{"compound": "trigonal ZnS", "space_group": "P3m1", "method": "r²SCANh", "computed widest gap near the Fermi level [eV]": 3.414, "computed gap between filled and empty levels [eV]": 3.414, "experiment": "ZnS (β (cubic)): band gap 3.6 eV (direct)"}
{"compound": "monoclinic Sc₆AsS₅", "space_group": "C2/m", "method": "DFT-HSE06", "density of states within about 0.4 eV of the Fermi level [states/eV per atom]": 0.388}
{"compound": "(111)-oriented L12 VRh₃ surface", "system": "slab thickness = 4.3 Å", "method": "DFT-PBEsol", "surface energy [J/m2]": 2.52}
{"compound": "monoclinic InHfZr₄N₄", "space_group": "Cm", "method": "PET-MAD-S 1.6 (machine-learned potential)", "bulk modulus [GPa]": 160}